NbTa2Ti2B6 (Cmmm) by r2SCAN meta-GGA -> average QTAIM charge of Ti 1.38 e, average QTAIM charge of Ta 1.01 e, average QTAIM charge of Nb 1.44 e, average QTAIM charge of B -1.04 e
IrRu5Sc6 (Immm) by r2SCAN meta-GGA -> average QTAIM charge of Sc 1.50 e, average QTAIM charge of Ru -1.43 e, average QTAIM charge of Ir -1.87 e
RuB (P63/mmc) by r2SCAN meta-GGA -> average QTAIM charge of Ru 0.09 e, average QTAIM charge of B -0.09 e
Sn2CoTa6 (P-62m) by r2SCAN meta-GGA -> average QTAIM charge of Ta 0.62 e, average QTAIM charge of Co -1.54 e, average QTAIM charge of Sn -1.10 e
Zn4Ca3Ge2 (C2/m) by r2SCAN meta-GGA -> average QTAIM charge of Ca 1.39 e, average QTAIM charge of Zn -0.40 e, average QTAIM charge of Ge -1.29 e
SrPd5Sb3 (Cmcm) by r2SCAN meta-GGA -> average QTAIM charge of Sr 1.47 e, average QTAIM charge of Pd -0.40 e, average QTAIM charge of Sb 0.17 e
PaRh3H (Pm-3m) by r2SCAN meta-GGA -> average QTAIM charge of Pa 1.66 e, average QTAIM charge of Rh -0.52 e, average QTAIM charge of H -0.11 e
BiNaRbCs (P-3m1) by r2SCAN+rVV10 -> average QTAIM charge of Cs 0.61 e, average QTAIM charge of Rb 0.67 e, average QTAIM charge of Na 0.74 e, average QTAIM charge of Bi -2.02 e
NaGdS2 (R-3m) by r2SCAN meta-GGA -> average QTAIM charge of Na 0.87 e, average QTAIM charge of Gd 1.93 e, average QTAIM charge of S -1.40 e
Au5Rb (P6/mmm) by r2SCAN meta-GGA -> average QTAIM charge of Rb 0.77 e, average QTAIM charge of Au -0.15 e
Rb3TlAt4 (I4/mmm) by r2SCAN+rVV10 -> average QTAIM charge of Rb 0.80 e, average QTAIM charge of Tl 0.55 e, average QTAIM charge of At -0.74 e
PdMgCuO4 (Imma) by r2SCAN+U -> average QTAIM charge of Cu 1.22 e, average QTAIM charge of Mg 1.75 e, average QTAIM charge of Pd 1.51 e, average QTAIM charge of O -1.12 e
KNaAgSb (P21/m) by r2SCAN+rVV10 -> average QTAIM charge of K 0.74 e, average QTAIM charge of Na 0.81 e, average QTAIM charge of Ag -0.32 e, average QTAIM charge of Sb -1.23 e
ordered Ta0.75Nb0.25Zn2 (P3m1) by r2SCAN meta-GGA -> average QTAIM charge of Ta 0.62 e, average QTAIM charge of Nb 0.69 e, average QTAIM charge of Zn -0.32 e
NaHgInCl6 (P-31c) by r2SCAN+rVV10 -> average QTAIM charge of Na 0.89 e, average QTAIM charge of Hg 0.98 e, average QTAIM charge of In 1.76 e, average QTAIM charge of Cl -0.60 e
Br3AsF6 (P-1) by r2SCAN+rVV10 -> average QTAIM charge of As 3.26 e, average QTAIM charge of Br 0.29 e, average QTAIM charge of F -0.69 e
Zn3Pt4Sc (I4/mmm) by r2SCAN meta-GGA -> average QTAIM charge of Sc 1.68 e, average QTAIM charge of Pt -0.85 e, average QTAIM charge of Zn 0.57 e
UBaI6 (Cc) by r2SCAN+rVV10 -> average QTAIM charge of Ba 1.52 e, average QTAIM charge of U 1.99 e, average QTAIM charge of I -0.59 e
AlAuPd (P-1) by r2SCAN meta-GGA -> average QTAIM charge of Pd -0.89 e, average QTAIM charge of Au -1.02 e, average QTAIM charge of Al 1.91 e
Ir5Rh6Co (Immm) by r2SCAN meta-GGA -> average QTAIM charge of Co 0.51 e, average QTAIM charge of Rh 0.04 e, average QTAIM charge of Ir -0.15 e
TaVPd (P4/nmm) by r2SCAN meta-GGA -> average QTAIM charge of Ta 0.49 e, average QTAIM charge of V 0.29 e, average QTAIM charge of Pd -0.79 e
GaCu2NiLa (Imm2) by r2SCAN meta-GGA -> average QTAIM charge of La 1.51 e, average QTAIM charge of Ni -0.65 e, average QTAIM charge of Cu -0.39 e, average QTAIM charge of Ga -0.08 e
Pu2ScRb3Te6 (C2/m) by r2SCAN+rVV10 -> average QTAIM charge of Rb 0.77 e, average QTAIM charge of Sc 1.73 e, average QTAIM charge of Pu 1.62 e, average QTAIM charge of Te -1.22 e
Au3Pt2 (R-3m) by r2SCAN meta-GGA -> average QTAIM charge of Pt -0.03 e, average QTAIM charge of Au 0.02 e